HISS predicts that Cs2TeCl4Br2 in I4/mmm has a Debye temperature Θ_D from the average sound velocity of 119.0 K. DFT (r2SCAN) gives LiHgBiF6 (lithium mercury bismuth fluoride) in P3 a Debye temperature Θ_D from the average sound velocity of 275.9 K. DFT-PBEsol predicts that MgCd2ZnSe4 (magnesium cadmium zinc selenide) in R3m has a Debye temperature Θ_D from the average sound velocity of 208.1 K. DFT-PBEsol predicts that strontium orthosilicate (Sr2SiO4) in P21/m has a Debye temperature Θ_D from the average sound velocity of 335.4 K.